According to DD-r²SCAN, the Ni–N complex (Ni(i)–N(Si)) in diamond cubic Si [Fd-3m, cubic] (total magnetic moment 1 μB for q = 0 and 0 μB for q = -1) has a mass-weighted lattice relaxation ΔQ between the 0 and -1 charge states of 1.66 amu^½ Å and a maximum ionic displacement between the 0 and -1 charge states of 0.11 angstrom.
At the DD-r²SCAN level, the H–Mg complex (H(i)–Mg(Hf)) in monoclinic HfO2 (total magnetic moment 0 μB for q = +1 and 1 μB for q = 0) (remark: one charge is never the lowest (negative U)) shows a mass-weighted lattice relaxation ΔQ between the +1 and 0 charge states of 4.47 amu^½ Å and a maximum ionic displacement between the +1 and 0 charge states of 0.70 angstrom.
At the DD-r²SCAN level, Si-site Cr (Cr(Si)) in sinoite (Si2N2O) (total magnetic moment 3 μB for q = -1 and 4 μB for q = -2) shows a mass-weighted lattice relaxation ΔQ between the -1 and -2 charge states of 1.67 amu^½ Å and a maximum ionic displacement between the -1 and -2 charge states of 0.18 angstrom.
At the r²SCAN level, a vacancy on the O sublattice (V(O)) in rutile GeO2 [P4_2/mnm, tetragonal] (total magnetic moment 1 μB for q = +1 and 0 μB for q = 0) (remark: one charge is never the lowest (negative U)) shows a mass-weighted lattice relaxation ΔQ between the +1 and 0 charge states of 2.60 amu^½ Å and a maximum ionic displacement between the +1 and 0 charge states of 0.18 angstrom.
According to HSE06, a vacancy of Al next to a vacancy of N in wurtzite AlN [P63mc] (net spin 0 μB at charge 0 and 1 μB at charge -1) has a mass-weighted lattice relaxation ΔQ between the 0 and -1 charge states of 3.20 amu^½ Å and a maximum ionic displacement between the 0 and -1 charge states of 0.43 angstrom.
At the DD-r²SCAN level, the vacancy–Ga complex (V(O)–Ga(Hf)) in HfZrO4 [Pc, monoclinic] (O position, neighbour shell 2 Hf + 1 Zr averaging 2.11 Å, spin moment 0 μB at q = +1, 1 μB at q = 0, metastable at q = +1) (remark: one charge is never the lowest (negative U)) shows a mass-weighted lattice relaxation ΔQ between the +1 and 0 charge states of 3.75 amu^½ Å and a maximum ionic displacement between the +1 and 0 charge states of 0.30 angstrom.
According to HISS, As on Ga's site in zinc-blende GaP [F-43m] (net spin 1 μB at charge +1 and 0 μB at charge 0) has a mass-weighted lattice relaxation ΔQ between the +1 and 0 charge states of 1.35 amu^½ Å and a maximum ionic displacement between the +1 and 0 charge states of 0.09 angstrom.
According to r²SCAN, Zr-site Be (Be(Zr)) in monoclinic ZrO2 [P2_1/c, monoclinic] (N↑ − N↓ equivalent to 0 μB at q = 0 and 1 μB at q = -1, higher-lying local minimum at q = 0) (remark: it has rearranged away from the named sites; the same atoms are lower as another defect; one charge is never the lowest (negative U)) has a mass-weighted lattice relaxation ΔQ between the 0 and -1 charge states of 4.10 amu^½ Å and a maximum ionic displacement between the 0 and -1 charge states of 0.57 angstrom.
At the DD-r²SCAN level, vanadium (V, which isn't a vacancy) on Si's site next to a vacancy of C in 4H-SiC [P63mc] (on the hexagonal site of C and the quasi-cubic site of Si, net spin 1 μB at charge +2 and 2 μB at charge +1, in a metastable form at charge +1) shows a mass-weighted lattice relaxation ΔQ between the +2 and +1 charge states of 1.04 amu^½ Å and a maximum ionic displacement between the +2 and +1 charge states of 0.11 angstrom.
At the HSE06 level, Sn-site Fe (Fe(Sn)) in rutile SnO2 (total magnetic moment 3 μB for q = +1 and 4 μB for q = 0) shows a mass-weighted lattice relaxation ΔQ between the +1 and 0 charge states of 1.45 amu^½ Å and a maximum ionic displacement between the +1 and 0 charge states of 0.14 angstrom.
According to HSE06, the H–F complex (H(i)–F(i)) in wurtzite GaN (total magnetic moment 0 μB for q = +2 and 1 μB for q = +1) (remark: the same atoms are lower as another defect; it has rearranged away from the named sites) has a mass-weighted lattice relaxation ΔQ between the +2 and +1 charge states of 7.87 amu^½ Å and a maximum ionic displacement between the +2 and +1 charge states of 1.01 angstrom.
According to HSE06, the B interstitial (B(i)) in alpha-quartz SiO2 [P3_221, trigonal] (N↑ − N↓ equivalent to 1 μB at q = 0 and 0 μB at q = -1, higher-lying local minimum at q = -1) (remark: one charge is never the lowest (negative U)) has a mass-weighted lattice relaxation ΔQ between the 0 and -1 charge states of 6.88 amu^½ Å and a maximum ionic displacement between the 0 and -1 charge states of 0.75 angstrom.